DFT results

ordered Mg$_{0.75}$Hg$_{0.25}$Te in P$\bar{4}$3m, No. 215, tellurium self-interstitial (Te$_{i}$) | r²SCAN+rVV10 with HSE06 band edges | unpaired electrons (charge +2) 0.00 | unpaired electrons (charge +1) 1 | unpaired electrons (charge 0) 0.00
BCoMgO$_4$ in Pnma, No. 62, lithium replacing magnesium (Li$_{Mg}$) | r²SCAN with HSE06 band edges | unpaired electrons (charge 0) 1 | unpaired electrons (charge -1) 0.00
ordered CdTe$_{0.75}$S$_{0.25}$ in Pmm2, No. 25, tellurium self-interstitial (Te$_{i}$) | r²SCAN+rVV10 with HSE06 band edges | unpaired electrons (charge +1) 1 | unpaired electrons (charge 0) 0.00
La2Si2O7 in P1, N on O's site, site 1a at 0.56 0.63 0.11 | r²SCAN with HSE06 band edges | unpaired electrons (charge +3) 0.00 | unpaired electrons (charge +2) 1 | unpaired electrons (charge +1) 0.00 | unpaired electrons (charge 0) 1 | unpaired electrons (charge -1) 0.00
Cu$_2$GeSTe$_3$Zn in Cm, No. 8, antimony replacing germanium (Sb$_{Ge}$) | r²SCAN+rVV10 with HSE06 band edges (remark: further charges may be stable) | unpaired electrons (charge +1) 0.00 | unpaired electrons (charge 0) 1
La$_5$Li$_5$N$_{12}$Si$_4$ in P$\bar{4}$b2, No. 117, antisite lithium on the lanthanum sublattice (Li$_{La}$), site 2d at 0 0.5 0.5 | r²SCAN with HSE06 band edges (remark: further charges may be stable) | unpaired electrons (charge +2) 2 | unpaired electrons (charge 0) 2 | unpaired electrons (charge -1) 1 | unpaired electrons (charge -2) 0.00
BS$_2$ in P2$_1$/c, No. 14, boron vacancy (V$_{B}$), site 4e at 0.02 0.13 0.25 | r²SCAN+rVV10 with HSE06 band edges | unpaired electrons (charge +1) 0.00 | unpaired electrons (charge 0) 1 | unpaired electrons (charge -1) 0.00
MgO$_5$Te$_2$ in Pbcn, No. 60, antimony replacing tellurium (Sb$_{Te}$) | r²SCAN with HSE06 band edges (remark: further charges may be stable) | unpaired electrons (charge 0) 1 | unpaired electrons (charge -1) 0.00
SrMg$_2$As$_2$ (strontium magnesium arsenide) in P$\bar{3}$m1, No. 164, manganese replacing magnesium (Mn$_{Mg}$) | r²SCAN+rVV10 with HSE06 band edges (remark: further charges may be stable) | unpaired electrons (charge 0) 5
Ag$_2$O$_3$Te in P2$_1$/c, No. 14, oxygen vacancy (V$_{O}$), site 4e at 0.14 0.61 0.63 | r²SCAN with HSE06 band edges (remark: further charges may be stable; From another starting structure this defect rearranged the whole cell, so a lower form exists, its energies are upper limits, and its levels may be wrong) | unpaired electrons (charge +2) 0.00 | unpaired electrons (charge +1) 1 | unpaired electrons (charge 0) 0.00
GeO$_6$Ta$_2$ in Cc, No. 9, tantalum vacancy (V$_{Ta}$), site 4a at 0.16 0.25 0.37 | r²SCAN with HSE06 band edges | unpaired electrons (charge +1) 0.00 | unpaired electrons (charge 0) 1 | unpaired electrons (charge -1) 0.00 | unpaired electrons (charge -3) 0.00 | unpaired electrons (charge -5) 0.00
BaSi6ON8 in Imm2, N vacancy, site 4c at 0.23 0 0.44 | r²SCAN with HSE06 band edges (remark: further charges may be stable) | unpaired electrons (charge +1) 0.00 | unpaired electrons (charge 0) 1 | unpaired electrons (charge -1) 0.00 | unpaired electrons (charge -2) 1 | unpaired electrons (charge -3) 0.00